According to HSE06, the (Sn_Hf–W_Hf) defect complex in monoclinic hafnium oxide (lowest-energy configuration for each charge state) (remark: the supercell may bias an open shell's anisotropy; not checked against measurements) has a formation energy sensitivity to equibiaxial tensile strain in the (001) plane for the defect with charge 0, ∂E_form/∂ε of 71 meV/% and a strain coefficient of the formation energy for uniaxial stress along [100], tension positive, charge state q = 0 of 9 meV/%.
At the r2SCAN level, the (Ta_Hf–Va_Hf) defect complex in ordered Hf₀.₅Zr₀.₅O₂ in Pc (polar orthorhombic phase, alternating Hf/Zr (001) layers, charge state -1) (remark: such values missed their lab check) shows an initial-state ΔE_B(O 1s) w.r.t. perfect crystal (one atom at r = 3.0 Å from defect center, higher-valued of 2 site types at this r) of 1.12 eV, an initial-state O 1s core-level binding energy shift relative to the pristine crystal for an atom 3.1 Å from the defect center of -0.90 eV, an initial-state O 1s core-level binding energy shift relative to the pristine crystal for an atom 3.2 Å from the defect center of -0.69 eV, an initial-state O 1s core-level binding energy shift relative to the pristine crystal for an atom 3.3 Å from the defect center of -0.71 eV, an initial-state O 1s core-level binding energy shift relative to the pristine crystal for an atom 3.4 Å from the defect center of -0.15 eV and an initial-state O 1s core-level binding energy shift relative to the pristine crystal for an atom 3.6 Å from the defect center of -0.27 eV.
According to HSE06//r2SCAN+rVV10, diamond(100)-(2×1), with one H on each dimer atom, after replacing 7.9 H per nm² by Br (A = 1.01 nm² per surface cell) (remark: r2SCAN+rVV10 missed its lab check on level shifts) has a vacuum potential energy step change from the unmodified surface, relative to the deep-slab potential of 2.07 eV.
At the rev-vdW-DF2//r2SCAN+rVV10 level, the reaction Sn* + 4 F* + PEt3(g) → Sn vacancy + SnF4(PEt3)(g) at a top Sn atom (originally bonded to 5 O and 1 F) on surface-fluorinated rutile-type SnO₂(110) with an areal F density of 9.3 nm⁻² (A = 1.29 nm² per surface cell) (remark: not checked against measurements; sensitive to the slab's thickness) shows an overall reaction energy, normalised to the number of atoms removed of 3.16 eV.
At the rev-vdW-DF2 level, an ordered monolayer of the alcohol C10H5F17O (R-OH → RO* + H*, R = 1H,1H,2H,2H-perfluorodecyl, H* on a surface anion) on pristine (110) surface of rutile TiO₂ (2.09 molecules per square nanometre, with 2 in the computational cell) (remark: this kind of calculation missed its lab check; sensitive to the slab's thickness; such changes were mostly too negative) shows a work function shift ΔΦ on coating (vacuum-level step, excluding band bending) of -0.74 eV.
At the r2SCAN with a full core hole level, an O atom (of a hydroxyl; neighbours Zn at 2.11 Å (which has 4 O), In at 2.17 Å (5 O), In at 2.34 Å (6 O); H at 0.980 Å; 0.98 Å from the defect) at interstitial H (charge +1; as a hydroxyl; nearest metals Zn at 2.4 Å, In at 2.5 Å, Zn at 2.7 Å, In at 2.8 Å and Ga at 2.8 Å) in amorphous multicomponent oxide with In, Ga and Zn cations in a mole ratio of 3:1:2 (remark: such values missed their lab check; a learned potential made the glass) shows a chemical shift of the O K absorption edge onset vs. the same atom with the defect absent of 2.23 eV and a shift of the intensity-weighted mean energy of the O K-edge absorption vs. the same atom with the defect absent of 0.60 eV.
At the LAK on r2SCAN geometries level, an O atom (bonded to 3 Ga; 3.09 Å from the defect) at an O vacancy (charge 0; the missing O was bonded to 3 Ga; nearest metals Ga at 1.4 Å, Ga at 1.5 Å, Ga at 2.8 Å, Ga at 3.2 Å and Ga at 3.3 Å) in amorphous Ga2O3 (remark: such values missed their lab check; a learned potential made the glass) shows a ¹⁷O quadrupolar coupling constant C_Q of 5.36 MHz.
At the LAK on r2SCAN geometries level, a Ga atom (bonded to 4 O; 2.89 Å from the defect) at interstitial H (charge -1; as a hydroxyl; nearest metals Ga at 2.4 Å, In at 2.6 Å, Ga at 2.7 Å, Ga at 2.9 Å and Ga at 2.9 Å) in amorphous In-Ga oxide (In:Ga = 1:5) (remark: such values missed their lab check; a learned potential made the glass; metals trap two of the electrons, and in HSE06 such forms are almost never as stable as charge +1) shows a gallium-71 quadrupolar coupling C_Q of 29.9 MHz.
At the r2SCAN with HSE06 band edges level, Ir on Nb's site in ferroelectric LiNbO3 in R3c (remark: spin-orbit coupling matters here, and is left out; less sure for a partly filled d or f shell; the host's gap is unsure) shows a (0/+) defect level above the top of the valence band of 2.47 eV, a (0/+) defect level below the bottom of the conduction band of 2.56 eV, a (-/0) defect level above the top of the valence band of 2.77 eV, a (-/0) defect level below the bottom of the conduction band of 2.26 eV, a (2-/-) defect level above the top of the valence band of 3.05 eV and a (2-/-) defect level below the bottom of the conduction band of 1.98 eV.
At the r2SCAN+rVV10 level, the point defect Feᵢ in ordered Ga₀.₅Al₀.₅Sb in P-4m2 (atomically ordered alloy) shows a r_min(Fe–Ga), charge state q = +1 of 2.62 angstrom.
According to RPBE//r2SCAN+rVV10, the reaction N-W(NtBu)2(NMe2)* + NH3 + NH3 → N-W(NtBu)2(NH2)* + HNMe2 + NH3 (co-reactant's ligand exchange; following N-H* + W(NtBu)2(NMe2)2 → N-W(NtBu)2(NMe2)* + HNMe2; the grafted W is bonded to one NH of the surface) on β-Si₃N₄(0001) surface with 6.0 NH₂/nm² and 6.0 NH/nm² (lateral cell size 1.50 nm²) (remark: not checked against measurements) has a ΔE_coads, both molecules before reaction, negative if bound of -0.05 eV, a reaction energy with reactants and products at infinite separation of -0.02 eV, an energy of the separated products relative to the separated reactants for the best site identified of -0.13 eV, a ΔE_rxn from separated reactants to products still adsorbed on the surface of 1.68 eV and a desorption energy of the two gas-phase products of -1.70 eV.
According to r2SCAN with a full core hole, an O atom (neighbours Ga at 1.80 Å (which has 4 O), Ga at 1.81 Å (4 O); 3.35 Å from the defect) at an O vacancy (charge 0; the missing O was bonded to 3 Ga; nearest metals Ga at 1.5 Å, Ga at 1.7 Å, Ga at 2.4 Å, Ga at 3.1 Å and Ga at 3.4 Å) in amorphous Ga-Zn mixed oxide with a molar Ga-to-Zn ratio of 5:1 (remark: such values missed their lab check; a learned potential made the glass) has a chemical shift of the O K absorption edge onset vs. the same atom with the defect absent of -0.76 eV and a shift of the intensity-weighted mean energy of the O K-edge absorption vs. the same atom with the defect absent of -0.49 eV.
According to r2SCAN+rVV10, the band of the rock of CH3 bonded to N (mixed with the N-C stretch of CH3 bonded to N; the highest in wavenumber of 4 such; one mode per cell) at the reacting site after the step SiMe3(NMe2) → SiMe3* + NMe2* on clean hexagonal La₂O₃(0001) (A_cell = 1.2 nm²) (remark: such values missed their lab check in r2SCAN+rVV10; the product may have lower forms) has a ν̃_harm of 1191 cm-1.
According to PBEsol at r2SCAN's lattice, a vacancy of Ga next to interstitial H in zinc-blende GaP in F-43m (charge -2, C3v symmetry, local vibrational mode: the highest of 3, mainly a stretch of P-H) has a harmonic mode frequency ω (64-site supercell, Brillouin zone sampled at one point) of 2175 cm-1.
At the r2SCAN + one-dimensional multiphonon theory with HSE06 coupling level, the point defect Cu_Y in cubic yttrium oxide (Y site in a shell of 6 O, mean radius 2.28 Å, charge states +2 and +1 with net moments of 2 μB and 1 μB respectively) (remark: the same atoms are lower as another defect; the spin is unsure; one charge would lose its carrier to a band; the host also self-traps holes; from an extrapolated curve; such values missed their lab check badly, and real capture can be far faster) shows a direct non-radiative multiphonon capture cross-section for holes at 300 K, defect initially in charge state +1 of 1e-24 cm².
According to r2SCAN ΔSCF on r2SCAN+rVV10 geometries, a C atom (in C3NiO3; bonded to O and Ni; one of 3 alike) of the adsorbed product of the step Ni(CO)4 → Ni(CO)3* + CO* on clean Cu(111) surface (at a coverage of 1.14/nm²) (remark: its lab check passed, but had no case like this; the product may have lower forms) has a binding energy of the C 1s photoemission line (zero at the Fermi level, calibrated using one measured line) of 286.10 eV.